* subsurface interstitial H under the Cu(100) surface, 1.7 H atoms/nm², most stable site 2.15 to 4.3 Å deep: r²SCAN+rVV10 on rescaled rev-vdW-DF2 geometries absorption energy (H taken from gaseous ½ H2, negative if exothermic) 0.40 eV
* subsurface interstitial N under the Ti(0001) surface, 1.9 N atoms/nm², most stable site 2.15 to 4.3 Å deep: r²SCAN+rVV10 on rescaled rev-vdW-DF2 geometries (remark: the same calculation in rev-vdW-DF2 missed its lab check on pure metals; magnetic, but relaxed without spin) absorption energy (N taken from gaseous NH3 minus 3/2 H2, negative if exothermic) -3.48 eV, energy relative to N on the surface -1.07 eV
* subsurface interstitial H under the Si/Ti-terminated TiSi(210) surface, axes b < c < a, 1.0 H atoms/nm², most stable site up to 2.15 Å deep: r²SCAN+rVV10 on rescaled rev-vdW-DF2 geometries (remark: the same calculation in rev-vdW-DF2 missed its lab check on pure metals) absorption energy (H taken from gaseous ½ H2, negative if exothermic) -0.17 eV, energy relative to H on the surface 0.10 eV
* subsurface interstitial O under the Ru(10-11) surface, 1.5 O atoms/nm², most stable site 2.15 to 4.3 Å deep: r²SCAN+rVV10 on rescaled rev-vdW-DF2 geometries (remark: the same calculation in rev-vdW-DF2 missed its lab check on pure metals) absorption energy (O taken from gaseous H2O minus H2, negative if exothermic) 3.40 eV, energy relative to O on the surface 4.10 eV
* subsurface interstitial H under the ferromagnetic Ni(100) surface, H: 1.8 at./nm², strongest-binding site 2.15–4.3 Å deep: BEEF-vdW on rescaled rev-vdW-DF2 geometries absorption energy (H taken from gaseous ½ H2, negative if exothermic) 0.29 eV
* subsurface interstitial P under the Si-terminated PtSi(011) surface, axes b < a < c, 1.3 P atoms/nm², most stable site 2.37 to 4.73 Å deep: r²SCAN+rVV10 on rescaled rev-vdW-DF2 geometries (remark: the same calculation in rev-vdW-DF2 missed its lab check on pure metals; metastable, as a structure with a displaced host atom lies lower) absorption energy (P taken from gaseous PH3 minus 3/2 H2, negative if exothermic) 3.28 eV, energy relative to P on the surface 3.55 eV
* O absorbed interstitially beneath the Si-terminated (10-11) surface of hexagonal MoSi₂, O: 1.4 at./nm², strongest-binding site 2.15–4.3 Å deep: r²SCAN+rVV10 on rescaled rev-vdW-DF2 geometries (remark: the same calculation in rev-vdW-DF2 missed its lab check on pure metals) absorption energy (O taken from gaseous H2O minus H2, negative if exothermic) 2.38 eV, energy relative to O on the surface 3.52 eV
* chlorine interstitial in the subsurface region of NbSi₂(10-12) (Si-terminated), Cl: 1.0 at./nm², strongest-binding site 2.15–4.3 Å deep: RPBE on rescaled rev-vdW-DF2 geometries (remark: the same calculation in rev-vdW-DF2 missed its lab check on pure metals; metastable, as a structure with a displaced host atom lies over 1 eV lower) absorption energy (Cl taken from gaseous HCl minus ½ H2, negative if exothermic) 6.60 eV
* subsurface interstitial F under the ferromagnetic Co(0001) surface, F: 2.1 at./nm², strongest-binding site 2.15–4.3 Å deep: RPBE on rescaled rev-vdW-DF2 geometries (remark: the same calculation in rev-vdW-DF2 missed its lab check on pure metals) absorption energy (F taken from gaseous HF minus ½ H2, negative if exothermic) 4.18 eV, energy relative to F on the surface 4.52 eV
* interstitial chlorine impurity just beneath the (110) face of tantalum, Cl: 1.6 at./nm², strongest-binding site 2.15–4.3 Å deep: rev-vdW-DF2 (remark: this method missed its lab check on pure metals) absorption energy (Cl taken from gaseous HCl minus ½ H2, negative if exothermic) 2.55 eV, energy relative to Cl on the surface 5.07 eV
* boron interstitial in the subsurface region of NiAl(100) (Al-terminated), areal boron concentration 1.5 nm⁻², lowest-energy configuration with the atom in the first 2.15 Å below the surface: BEEF-vdW on rescaled rev-vdW-DF2 geometries (remark: the same calculation in rev-vdW-DF2 missed its lab check on pure metals; the clean slab may be magnetic; a host atom moved far off its site; metastable, as a structure with a displaced host atom lies lower) absorption energy (B taken from gaseous BH3 minus 3/2 H2, negative if exothermic) 0.94 eV
* interstitial phosphorus impurity just beneath the (110) face of niobium, P: 1.6 at./nm², strongest-binding site 2.15–4.3 Å deep: rev-vdW-DF2 (remark: this method missed its lab check on pure metals) absorption energy (P taken from gaseous PH3 minus 3/2 H2, negative if exothermic) -0.18 eV, energy relative to P on the surface 2.07 eV
* interstitial sulfur beneath the stepped Mo(321) surface, S: 1.8 at./nm², strongest-binding site 2.15–4.3 Å deep: RPBE on rescaled rev-vdW-DF2 geometries (remark: the same calculation in rev-vdW-DF2 missed its lab check on pure metals; metastable, as a structure with a displaced host atom lies over 1 eV lower) absorption energy (S taken from gaseous H2S minus H2, negative if exothermic) 3.87 eV, energy relative to S on the surface 6.24 eV
* interstitial sulfur impurity just beneath the (111) face of palladium, S: 1.7 at./nm², strongest-binding site 2.15–4.3 Å deep: RPBE on rescaled rev-vdW-DF2 geometries (remark: the same calculation in rev-vdW-DF2 missed its lab check on pure metals) absorption energy (S taken from gaseous H2S minus H2, negative if exothermic) 0.50 eV, energy relative to S on the surface 1.86 eV
* carbon interstitial in the subsurface region of ScSi(010) (Sc-terminated), cell axes with c < a < b, C density 1.7 nm⁻², best site from 0 to 2.15 Å into the slab: rev-vdW-DF2 (remark: this method missed its lab check on pure metals; a host atom moved far off its site) absorption energy (C taken from gaseous CH4 minus 2 H2, negative if exothermic) 1.85 eV, energy relative to C on the surface -0.59 eV
* phosphorus interstitial in the subsurface region of IrSi(011) (Si-terminated), lattice setting b < a < c, 1.3 × 10¹⁴ P atoms/cm², most stable site at depth ≤ 2.15 Å: BEEF-vdW on rescaled rev-vdW-DF2 geometries (remark: the same calculation in rev-vdW-DF2 missed its lab check on pure metals; a host atom moved far off its site; metastable, as a structure with a displaced host atom lies over 1 eV lower) absorption energy (P taken from gaseous PH3 minus 3/2 H2, negative if exothermic) 1.41 eV, energy relative to P on the surface 2.11 eV
* subsurface interstitial N under the Si/Ti-terminated Ti5Si3(0001) surface, 2.1 N atoms/nm², most stable site up to 2.15 Å deep: RPBE on rescaled rev-vdW-DF2 geometries (remark: the same calculation in rev-vdW-DF2 missed its lab check on pure metals) absorption energy (N taken from gaseous NH3 minus 3/2 H2, negative if exothermic) -2.65 eV, energy relative to N on the surface -1.38 eV